{"compound": "Hg₆Te₅Se", "space_group": "Pm", "method": "DFT-LDA", "remark": "doubtful: it includes the strain energy of another functional's geometry", "energy of mixing from HgSe and HgTe in the R3m structure [meV/atom]": 7.661}